DFT results

tetragonal Cl6 Cr1 Cs2 Sr1 [I4/mmm, tetragonal]
functional: r2SCAN+U+rVV10 shifted to the HSE06 gap
ordinary index n_o at 589 nm (E ⊥ c): 1.69
refractive index n_c at 589 nm: 1.67

tetragonal Cu2 O2 S2 Sr2 Zn1 [I4/mmm, tetragonal]
functional: r²SCAN
ab-plane hole mass: 0.48 mₑ

Sc6Au5In [Immm]
functional: r²SCAN
modulus of rigidity (G): 37.0 GPa
Young's modulus E: 99.5 GPa
Poisson ratio (ν): 0.35
mass density: 9.55 g/cc
hydrostatic bulk modulus: 108 GPa
universal anisotropy factor A_U: 0.69

cubic Au1 Rh1 Ta6 [Pm-3, cubic]
functional: r²SCAN
tantalum 5d occupation number per atom: 4.0
mean energy of the filled tantalum 5d states measured from the Fermi level: -2.47 eV
rhodium 4d occupation number per atom: 8.1
mean energy of the filled rhodium 4d states measured from the Fermi level: -3.45 eV
gold 5d occupation number per atom: 9.3
mean energy of the filled gold 5d states measured from the Fermi level: -6.15 eV